{"formula": "tetragonal SnV3", "sg": "No. 123", "xc": "r2SCAN+SOC", "formation energy [eV/atom]": -0.06, "observed": "SnV3 (cubic, Pm-3n): formation enthalpy -66.9 kJ/mol, or -0.173 eV/atom (298 K)"}
{"formula": "Ba2Ca2InGa3Al4", "sg": "I4mm", "xc": "HSE06 hybrid DFT", "formation energy [eV/atom]": -0.40}